surface reaction CH3CH2CH2_ads → CH3CH2CH_ads + H_ads on single-crystal Ir(100) / RPBE//rev-vdW-DF2 / activation energy from the adsorbed reactant: 0.18 eV
Al(CH2CHCH2)(CH3)* → Al(CH2CHCH2)* + CH3* on Al-terminated Ni2Al3(10-11) / optB88-vdW//rev-vdW-DF2 (remark: the same calculation in rev-vdW-DF2 missed its lab check; the barrier may be too low, as DFT didn't follow the whole path) / activation energy from the adsorbed reactant: 0.62 eV
the reaction Rh(acac)(cod)* → Rh(acac)* + cod* on Rh(100), acac: acetylacetonate, cod: 1,5-cyclooctadiene / optB88-vdW//rev-vdW-DF2 (remark: the same calculation in rev-vdW-DF2 missed its lab check; only an estimate, as no saddle converged) / activation energy from the adsorbed reactant: 1.94 eV / transition-state energy referenced to the vapour-phase reactant: -1.29 eV
dissociation of adsorbed HCOOH into adsorbed CHOH and O on (CH3)3CN-precovered Mo(110) (2.9 (CH3)3CN per nm²), in-plane cell area 1.75 nm² / r2SCAN+rVV10//rev-vdW-DF2 (remark: the same calculation in rev-vdW-DF2 missed its lab check on clean surfaces' barriers) / activation energy from the adsorbed reactant: 0.40 eV / E_a of the reverse step, with the products adsorbed apart as the reference: 1.88 eV
reaction TiCpCl3* → Ti(cyclo[CCHCHCHCH])Cl3* + H* on Al-terminated Al3Ti(110) precovered with 5.0 C2H5 per nm², in-plane cell area 1.4 nm² / r2SCAN+rVV10//rev-vdW-DF2 (remark: the same calculation in rev-vdW-DF2 missed its lab check on clean surfaces' barriers; the layer rearranges into a higher form than its reference, and a lower one may exist) / activation energy from the adsorbed reactant: 2.29 eV / transition-state energy referenced to the vapour-phase reactant: 1.79 eV
reaction Co(EtCp)2* → Co(cyclo[C(CHCH3)CHCHCHCH])(EtCp)* + H* on Si-terminated CoSi2(111) precovered with 8.1 H per nm², in-plane cell area 1.49 nm² / optB88-vdW//rev-vdW-DF2 (remark: the same calculation in rev-vdW-DF2 missed its lab check on clean surfaces' barriers; the layer has a lower arrangement that the search missed) / activation energy from the adsorbed reactant: 1.23 eV
reaction Al(C2H5)(acac)* → Al(C2H5)* + acac* on Al/Cu-terminated η2-CuAl(001) (axes b < c < a), acac: acetylacetonate / RPBE//rev-vdW-DF2 / activation energy from the adsorbed reactant: 1.34 eV
the reaction O2* → 2 O* on Ru(0001) precovered with 9.8 CO per nm², 1.02 nm² cell / r2SCAN+rVV10//rev-vdW-DF2 (remark: the same calculation in rev-vdW-DF2 missed its lab check on clean surfaces' barriers) / activation energy from the adsorbed reactant: 0.15 eV / E_a of the reverse step, with the products adsorbed apart as the reference: 3.59 eV
Nb(CH3)3Cl2(a) → Nb(CH2)(CH3)2Cl2(a) + H(a) on Si-terminated NbSi2(10-12) predosed to a coverage of 7.8 Cl atoms/nm², in-plane cell area 1.53 nm² / rev-vdW-DF2 (remark: this method missed its lab check on clean surfaces' barriers; the surface itself rearranges; an adsorbed state may be short-lived; the layer has a lower arrangement that the search missed; the layer rearranges into a higher form than its reference, and a lower one may exist) / activation energy from the adsorbed reactant: 1.68 eV
the reaction Ru(tmm)(CO)3* → Ru(tmm)(CO)2* + CO* on Al-terminated RuAl(100) precovered with 16.1 H per nm², 1.61 nm² cell, tmm: trimethylenemethane / optB88-vdW//rev-vdW-DF2 (remark: the same calculation in rev-vdW-DF2 missed its lab check on clean surfaces' barriers) / activation energy from the adsorbed reactant: 0.15 eV / transition-state energy referenced to the vapour-phase reactant: -2.03 eV / transition-state destabilisation relative to the clean surface, both energies referenced to the gas (positive = less stable): -0.78 eV
reaction Ni(CH3C(O)CHC(CH2)O)(acac)* → Ni(acac)* + CH3C(O)CHC(CH2)O* on Ni/Si-terminated NiSi(010) (axes b < a < c), acac: acetylacetonate / r2SCAN+rVV10//rev-vdW-DF2 (remark: the same calculation in rev-vdW-DF2 missed its lab check; the surface itself rearranges; a lower path, on which other bonds change too, may exist) / activation energy from the adsorbed reactant: 0.28 eV
reaction Cu(hfac)(vtms)* → Cu(hfac)* + vtms* on Al/Cu-terminated θ-CuAl2(101), hfac: hexafluoroacetylacetonate, vtms: vinyltrimethylsilane, SiC5H12 / rev-vdW-DF2 (remark: this method missed its lab check) / activation energy from the adsorbed reactant: 0.24 eV / transition-state energy referenced to the vapour-phase reactant: -1.91 eV
reaction Zr(N(CH3)2)2(Cp)* → Zr(N(CH3)2)(Cp)* + N(CH3)2* on Al-terminated D023-ZrAl3(110) / r2SCAN+rVV10//rev-vdW-DF2 (remark: the same calculation in rev-vdW-DF2 missed its lab check) / activation energy from the adsorbed reactant: 0.94 eV
reaction TiO(CH3CH(CH3)O)3* → Ti(CH3CH(CH3)O)3* + O* on N/Ti-terminated TiN(100) / RPBE//rev-vdW-DF2 / activation energy from the adsorbed reactant: 2.06 eV
elementary step SiI2N(CH3)2* → N(CH3)2* + SiI2* over silicon-terminated ZrSi2(021) indexed with c < a < b / r2SCAN+rVV10//rev-vdW-DF2 (remark: the same calculation in rev-vdW-DF2 missed its lab check; the barrier may be too low, as DFT didn't follow the whole path) / activation energy from the adsorbed reactant: 0.41 eV
reaction Al(C2H5)3* → Al(C2H5)2* + C2H5* on Al-terminated γ-TiAl(110) precovered with 2.9 CH3CH(CH3)O per nm², in-plane cell area 1.37 nm² / rev-vdW-DF2 (remark: this method missed its lab check on clean surfaces' barriers; it may split as it lands; the saddle has no imaginary mode on a rigid slab) / activation energy from the adsorbed reactant: 0.14 eV
the reaction WOCl4* → WCl4* + O* on Si-terminated tetragonal WSi2(112) precovered with 4.8 CH3 per nm², 1.24 nm² cell / RPBE//rev-vdW-DF2 (remark: includes a transfer of charge that depends on the cell, and is probably overstated) / activation energy from the adsorbed reactant: 2.35 eV
Al(CH3)2Cl* → Al(CH3)Cl* + CH3* on Br-precovered, Al-terminated Al3Ta(110) (7.2 Br/nm²), in-plane cell area 1.4 nm² / r2SCAN+rVV10//rev-vdW-DF2 (remark: the same calculation in rev-vdW-DF2 missed its lab check on clean surfaces' barriers; the surface itself rearranges; the layer rearranges into a lower form than its reference; the barrier may be far too high, as the path may not begin at the reactant's lowest pose; counts from the reactant's rearranged layer; the top may be too high, as its layer is in a higher form than the reactant's; may include a further rebuilding of the surface) / activation energy from the adsorbed reactant: 1.32 eV
the reaction Ta(N(CH3)2)4(NH3)* → Ta(HN(CH3)2)(N(CH3)2)3(NH2)* on N-terminated ε-TaN(10-11) / r2SCAN+rVV10//rev-vdW-DF2 (remark: the same calculation in rev-vdW-DF2 missed its lab check; a reactant or product has no intact minimum; further bonds break past the saddle) / activation energy from the adsorbed reactant: 0.76 eV
Si3H8(a) → SiH3SiHSiH3(a) + H(a) on Si-terminated NiSi2(111) predosed to a coverage of 8.7 Cl atoms/nm², in-plane cell area 1.15 nm² / r2SCAN+rVV10//rev-vdW-DF2 (remark: the same calculation in rev-vdW-DF2 missed its lab check on clean surfaces' barriers; the surface itself rearranges) / activation energy from the adsorbed reactant: 1.81 eV / E_a of the reverse step, with the products adsorbed apart as the reference: 0.94 eV / transition-state energy referenced to the vapour-phase reactant: 1.44 eV / transition-state destabilisation relative to the clean surface, both energies referenced to the gas (positive = less stable): 1.43 eV
reaction Ni(CH3NC(CH3)NCH2)(Me-amd)* → Ni(Me-amd)* + CH3NC(CH3)NCH2* on Al-terminated NiAl(100), Me-amd: N,N'-dimethylacetamidinate / rev-vdW-DF2 (remark: this method missed its lab check; an earlier saddle may be higher) / activation energy from the adsorbed reactant: 0.94 eV
reaction Ti(N(CH3)2)3(Cp)* → Ti(CH3NCH2)(N(CH3)2)2(Cp)* + H* on Si-terminated C54-TiSi2(111) precovered with 17.6 Ti per nm², in-plane cell area 1.82 nm² / RPBE//rev-vdW-DF2 (remark: the program warned about an electronic state; an adsorbed state may be short-lived) / activation energy from the adsorbed reactant: 0.62 eV